Sn3In2Na in P-3m1
functional: r2SCAN+rVV10
G-modulus: 7 GPa
modulus of elasticity in tension: 21 GPa

Hg5O2F5 in C2/m
functional: r2SCAN+rVV10
G-modulus: 14 GPa
modulus of elasticity in tension: 41 GPa

Y3Al2Sn2 in Immm
functional: r2SCAN+rVV10
G-modulus: 48 GPa
modulus of elasticity in tension: 118 GPa

Heusler GaMnCo2 in Fm-3m
functional: r2SCAN meta-GGA
G-modulus: 103 GPa
modulus of elasticity in tension: 261 GPa

Mn2Ba2P2O in P63/mmc
functional: r2SCAN+rVV10
G-modulus: 36 GPa
modulus of elasticity in tension: 90 GPa

RhPrGe3 in I4mm
functional: r2SCAN meta-GGA
G-modulus: 49 GPa
modulus of elasticity in tension: 127 GPa

TiGe in Pnma
functional: r2SCAN meta-GGA
G-modulus: 78 GPa
modulus of elasticity in tension: 198 GPa

Hf2Cd3O7 in Cmc21
functional: r2SCAN meta-GGA
G-modulus: 67 GPa
modulus of elasticity in tension: 177 GPa

Y3SiN in Cmcm
functional: r2SCAN meta-GGA
G-modulus: 59 GPa
modulus of elasticity in tension: 147 GPa

LaNaSe4 in P4/nbm
functional: r2SCAN+rVV10
G-modulus: 23 GPa
modulus of elasticity in tension: 57 GPa

ZnAg2SiSe2S2 in C2
functional: r2SCAN meta-GGA
G-modulus: 20 GPa
modulus of elasticity in tension: 53 GPa

potassium hexafluoroosmate(V) (KOsF6) in R-3
functional: r2SCAN meta-GGA
G-modulus: 12 GPa
modulus of elasticity in tension: 30 GPa